Formula, Space group, Functional, Sb 5s electron count per atom (filled states), E_F-referenced center of mass of the occupied Sb 5s partial DOS [eV], Sb 5p electron count per atom (filled states), E_F-referenced center of mass of the occupied Sb 5p partial DOS [eV], Te 5s electron count per atom (filled states), E_F-referenced center of mass of the occupied Te 5s partial DOS [eV]
Sb8Te9, "R-3m, rhombohedral", r2SCAN+rVV10, 1.9, -9.42, 2.9, -4.06, 1.9, -11.69